Calculated properties

| formula | symmetry | case | theory | remark | E_f [eV] |
|---|---|---|---|---|---|
| La-Ag-In-Al compound La2Ag3InAl4 | #115 | neutral silver antisite on the lanthanum site (Ag_La), 30-atom supercell, elemental reference states | DFT-PBEsol | - | 3.46 |
| yttrium scandium nitride Y2ScN3 | #36 | neutral copper at an interstitial site (Cu_i), 36-atom supercell, elemental reference states | mBEEF | doubtful: it includes the strain energy of another functional's geometry | 3.32 |
| copper cobalt arsenide CuCoAs | #129 | neutral cobalt antisite on the copper site (Co_Cu), 24-atom supercell, elemental reference states | DFT-r2SCAN | doubtful | 0.24 |
| titanium vanadium molybdenum nitride TiV2MoN4 | #156 | neutral titanium antisite on the vanadium site (Ti_V) (site 2 of 2), 32-atom supercell, elemental reference states | PET-MAD-S 1.6 (machine-learned potential) | - | -1.09 |